{"compound": "HfRuPtSi2", "space_group": "I-4m2, tetragonal", "method": "DFT (PBEsol)", "formation energy [eV per atom]": -0.83}
{"compound": "Ga3Ti2AlO9", "space_group": "P-3m1, trigonal", "method": "DFT (PBE)", "formation energy [eV per atom]": -1.97}
{"compound": "Be2TaVP2", "space_group": "P-6m2", "method": "DFT-LDA", "remark": "doubtful: it includes the strain energy of another functional's geometry", "formation energy [eV per atom]": -0.28}
{"compound": "Cd2Hg2ZnSe5", "space_group": "Imm2", "method": "SCAN", "remark": "doubtful: it includes the strain energy of another functional's geometry", "formation energy [eV per atom]": -0.49}
{"compound": "CoNiSi4", "space_group": "R-3m, rhombohedral", "method": "DFT (PBE)", "formation energy [eV per atom]": -0.39}
{"compound": "Pb2MnSb6O18", "space_group": "R3m, rhombohedral", "method": "PBE+U", "formation energy [eV per atom]": -1.80}
{"compound": "Rb2CaZnF6", "space_group": "P4/mmm, tetragonal", "method": "DFT (PBE)", "formation energy [eV per atom]": -2.99}
{"compound": "Sn2Ge2SeTe3", "space_group": "Cm, monoclinic", "method": "revPBE", "formation energy [eV per atom]": -0.23}
{"compound": "SnVS2Te2", "space_group": "P-6m2", "method": "PBE+D3(BJ)", "formation energy [eV per atom]": -0.30}
{"compound": "β-Sn3N4", "space_group": "P63/m", "method": "DFT (PBE)", "formation energy [eV per atom]": 0.35}
{"compound": "ScAlN2", "space_group": "P4/mmm", "method": "DFT-LDA", "formation energy [eV per atom]": -2.04}
{"compound": "InGaAlAs3", "space_group": "Cm", "method": "DFT (PBE)", "formation energy [eV per atom]": -0.33}
{"compound": "Pb2TiZrO6", "space_group": "P4/mmm, tetragonal", "method": "rVV10", "remark": "doubtful: it includes the strain energy of another functional's geometry", "formation energy [eV per atom]": -2.59}
{"compound": "Pb2ZrHfO6", "space_group": "P4mm, tetragonal", "method": "SevenNet-l3i5 (machine-learned potential)", "formation energy [eV per atom]": -2.49}
{"compound": "Hf3TaTi2N6", "space_group": "C2/m", "method": "DFT-LDA", "remark": "doubtful: it includes the strain energy of another functional's geometry", "formation energy [eV per atom]": -1.98}
{"compound": "NaFeNb2O6", "space_group": "P4/mmm, tetragonal", "method": "LAK", "remark": "doubtful: it includes the strain energy of another functional's geometry", "formation energy [eV per atom]": -2.22}
{"compound": "monoclinic InGaO3", "method": "SevenNet-0 (machine-learned potential)", "formation energy [eV per atom]": -1.76}
{"compound": "Ge4Se3S", "space_group": "Pm-3m", "method": "rSCAN", "formation energy [eV per atom]": -0.14}
{"compound": "CsCrCl3", "space_group": "C2/m", "method": "DFT (PBE)", "remark": "not the ground state; doubtful: it includes the strain energy of another functional's geometry", "formation energy [eV per atom]": -1.47}
{"compound": "Sn2NF4Br", "space_group": "Pmmm, orthorhombic", "method": "DFT-LDA", "formation energy [eV per atom]": -1.17}
{"compound": "PtNiAuZn", "space_group": "F-43m, cubic", "method": "PET-OMat-S (machine-learned potential)", "formation energy [eV per atom]": -0.19}
{"compound": "BaSnHf2O6", "space_group": "Amm2", "method": "DFT (PBE)", "formation energy [eV per atom]": -2.87}
{"compound": "ScInGaN3", "space_group": "Imm2, orthorhombic", "method": "optB88-vdW", "formation energy [eV per atom]": -0.96}
{"compound": "LaCo9Si4", "space_group": "I4/mcm", "method": "DFT (PBE)", "formation energy [eV per atom]": -0.48}